{"formula": "ZrSi₂O₆", "sg": "C222, no. 21", "case": "at 5 GPa", "xc": "DFT-r2SCAN", "lattice constant a [Å]": 5.101, "lattice constant b [Å]": 9.676, "lattice constant c [Å]": 5.930, "density [g/cm³]": 2.762, "mean distance to the nearest neighbour [Å]": 1.637, "mean distance from the Zr site to its 4 nearest neighbours [Å]": 1.936}